Computed values

At the r²SCAN+rVV10 level, Al2TeSe2 (I4_1md, No. 109) shows a bulk modulus B of 28 GPa.

According to r2SCAN, CoNi2Pt4Cu (P4mm) has a bulk modulus B of 228 GPa.

At the r2SCAN level, Sc2TiAlC (P4/mmm, No. 123) shows a bulk modulus B of 121 GPa.

At the r2SCAN level, Y3AlTiS7 (P6_3, No. 173) shows a bulk modulus B of 65 GPa.

At the r2SCAN level, Zr3Rh2PtAl3 (P-62m, No. 189) shows a bulk modulus B of 162 GPa.

According to r2SCAN, NiRh3Al4 (P4/mmm) has a bulk modulus B of 205 GPa.

At the r2SCAN level, CaScPt2Zn (I-4m2, No. 119) shows a bulk modulus B of 98 GPa.

At the r2SCAN level, dibarium trisilicate (P2_1/c, No. 14) shows a bulk modulus B of 64 GPa.